First-principles data

Formula; Space group; Method; Result
RbEuSb; P4/nmm; r2SCAN+rVV10; "absolute value of eQV_zz/h at the europium nucleus 98.2 MHz; highest Eu NQR frequency 29.4 MHz; electric field gradient V_zz at Sb 5.23 ×10²¹ V/m²; EFG asymmetry (Sb) 0.00; absolute value of eQV_zz/h at the antimony nucleus 68.6 MHz; highest Sb NQR frequency 20.6 MHz"
HfTaMn4; P-6m2; r2SCAN; "absolute value of eQV_zz/h at the tantalum nucleus 867 MHz; highest Ta NQR frequency 184 MHz"
DyTiO3Cl; C2/m; r2SCAN; "absolute value of eQV_zz/h at the chlorine nucleus 1.82 MHz; highest Cl NQR frequency 0.998 MHz"
C2H15MgNO11S; P-1; r2SCAN+rVV10; "absolute value of eQV_zz/h at the sulfur nucleus 0.911 MHz; highest S NQR frequency 0.486 MHz"
Rb3La3PaS8; R-3m; r2SCAN+rVV10; "absolute value of eQV_zz/h at the lanthanum nucleus 40.5 MHz; highest La NQR frequency 8.64 MHz"
Ti2VO2(PO4)2; P21/c; r2SCAN+U; "absolute value of eQV_zz/h at the vanadium nucleus 2.00 MHz; highest V NQR frequency 0.419 MHz; electric field gradient V_zz at P 0.85 ×10²¹ V/m²; EFG asymmetry (P) 0.32"
La2TaRh3Ge4; P-4m2; r2SCAN; "absolute value of eQV_zz/h at the tantalum nucleus 358 MHz; highest Ta NQR frequency 76.7 MHz"
C20H22Mo2N2O8; P-1; r2SCAN+rVV10; "absolute value of eQV_zz/h at the molybdenum nucleus 2.94 MHz; highest Mo NQR frequency 0.863 MHz"
MnRuP; P-62m; r2SCAN; "absolute value of eQV_zz/h at the ruthenium nucleus 13.6 MHz; highest Ru NQR frequency 3.70 MHz"
LaRu2B6; Immm; r2SCAN; "absolute value of eQV_zz/h at the ruthenium nucleus 43.2 MHz; highest Ru NQR frequency 11.6 MHz"
ScCo2Ga3; P6/mmm; r2SCAN; "absolute value of eQV_zz/h at the cobalt nucleus 45.3 MHz; highest Co NQR frequency 9.70 MHz; electric field gradient V_zz at Ga -10.5 ×10²¹ V/m²; EFG asymmetry (Ga) 0.67; absolute value of eQV_zz/h at the gallium nucleus 43.3 MHz; highest Ga NQR frequency 23.2 MHz"
Rh2SbAs; P21/m; r2SCAN; "absolute value of eQV_zz/h at the arsenic nucleus 62.3 MHz; highest As NQR frequency 35.1 MHz"
RbLaBeSe3; Cmcm; r2SCAN+rVV10; "absolute value of eQV_zz/h at the lanthanum nucleus 41.7 MHz; highest La NQR frequency 8.71 MHz; electric field gradient V_zz at Be -0.48 ×10²¹ V/m²; EFG asymmetry (Be) 0.37; absolute value of eQV_zz/h at the beryllium nucleus 0.610 MHz; highest Be NQR frequency 0.312 MHz"
Ba4Mg6F19; I23; r2SCAN; "absolute value of eQV_zz/h at the magnesium nucleus 1.22 MHz; highest Mg NQR frequency 0.360 MHz"
SrMgGaGe2; I-4m2; r2SCAN; "absolute value of eQV_zz/h at the magnesium nucleus 2.28 MHz; highest Mg NQR frequency 0.685 MHz; electric field gradient V_zz at Ga 1.83 ×10²¹ V/m²; EFG asymmetry (Ga) 0.00; absolute value of eQV_zz/h at the gallium nucleus 7.55 MHz; highest Ga NQR frequency 3.77 MHz"
SrPdZnGe2; I-4m2; r2SCAN; "absolute value of eQV_zz/h at the palladium nucleus 1.06 MHz; highest Pd NQR frequency 0.318 MHz; electric field gradient V_zz at Zn -0.78 ×10²¹ V/m²; EFG asymmetry (Zn) 0.00; absolute value of eQV_zz/h at the zinc nucleus 2.29 MHz; highest Zn NQR frequency 0.686 MHz"
Sc4GeN2S; P-6m2; r2SCAN; "absolute value of eQV_zz/h at the nitrogen nucleus 0.071 MHz; highest N NQR frequency 0.053 MHz; electric field gradient V_zz at S 3.54 ×10²¹ V/m²; EFG asymmetry (S) 0.00; absolute value of eQV_zz/h at the sulfur nucleus 5.95 MHz; highest S NQR frequency 2.97 MHz"
BaAg5In; I-4m2; r2SCAN; "absolute value of eQV_zz/h at the indium nucleus 15.9 MHz; highest In NQR frequency 2.65 MHz"
RbK3In2I6; C2/m; r2SCAN+rVV10; "absolute value of eQV_zz/h at the indium nucleus 4.09 MHz; highest In NQR frequency 0.671 MHz"
LaNb2Ru2; I4/mmm; r2SCAN; "absolute value of eQV_zz/h at the niobium nucleus 81.5 MHz; highest Nb NQR frequency 13.6 MHz; electric field gradient V_zz at Ru -9.78 ×10²¹ V/m²; EFG asymmetry (Ru) 0.00; absolute value of eQV_zz/h at the ruthenium nucleus 109 MHz; highest Ru NQR frequency 32.6 MHz"
La2Co2In; Cmmm; r2SCAN; "absolute value of eQV_zz/h at the cobalt nucleus 22.5 MHz; highest Co NQR frequency 4.74 MHz; electric field gradient V_zz at In -5.75 ×10²¹ V/m²; EFG asymmetry (In) 0.52; absolute value of eQV_zz/h at the indium nucleus 107 MHz; highest In NQR frequency 17.5 MHz"
V3CoNi4; I4/mmm; r2SCAN; "absolute value of eQV_zz/h at the nickel nucleus 6.62 MHz; highest Ni NQR frequency 3.59 MHz"
Ca2PdIn8; P4/mmm; r2SCAN; "absolute value of eQV_zz/h at the palladium nucleus 12.2 MHz; highest Pd NQR frequency 3.67 MHz"
ScAg3Zn2; P63/mmc; r2SCAN; "absolute value of eQV_zz/h at the zinc nucleus 11.3 MHz; highest Zn NQR frequency 3.39 MHz"
SrZnTeO5; C2/c; r2SCAN; "absolute value of eQV_zz/h at the zinc nucleus 8.35 MHz; highest Zn NQR frequency 2.41 MHz; electric field gradient V_zz at Te 16.7 ×10²¹ V/m²; EFG asymmetry (Te) 0.26"
Ca2Cu(AsO4)2·2H2O; P21/c; r2SCAN+U; "absolute value of eQV_zz/h at the copper nucleus 98.8 MHz; highest Cu NQR frequency 49.8 MHz; electric field gradient V_zz at As 4.93 ×10²¹ V/m²; EFG asymmetry (As) 0.40; absolute value of eQV_zz/h at the arsenic nucleus 37.1 MHz; highest As NQR frequency 19.0 MHz"
Au6Zn6Ga; P6/mmm; r2SCAN; "absolute value of eQV_zz/h at the gallium nucleus 6.79 MHz; highest Ga NQR frequency 3.39 MHz"
Mg2Pt3In2; R-3m; r2SCAN; "absolute value of eQV_zz/h at the indium nucleus 249 MHz; highest In NQR frequency 41.4 MHz"
ZnIn2Ga2; P4/mbm; r2SCAN; "absolute value of eQV_zz/h at the indium nucleus 81.6 MHz; highest In NQR frequency 13.6 MHz; electric field gradient V_zz at Ga 5.10 ×10²¹ V/m²; EFG asymmetry (Ga) 0.10; absolute value of eQV_zz/h at the gallium nucleus 21.1 MHz; highest Ga NQR frequency 10.6 MHz"
Ni6RuGa; Fmmm; r2SCAN; "absolute value of eQV_zz/h at the gallium nucleus 20.7 MHz; highest Ga NQR frequency 10.7 MHz"
SrNiAgGe2; I-4m2; r2SCAN; "absolute value of eQV_zz/h at the nickel nucleus 0.979 MHz; highest Ni NQR frequency 0.489 MHz; electric field gradient V_zz at Ag 2.60 ×10²¹ V/m²; EFG asymmetry (Ag) 0.00; electric field gradient V_zz at Ge 7.10 ×10²¹ V/m²; EFG asymmetry (Ge) 0.36"
HfBi4; P4/mcc; r2SCAN+rVV10; "absolute value of eQV_zz/h at the bismuth nucleus 781 MHz; highest Bi NQR frequency 128 MHz"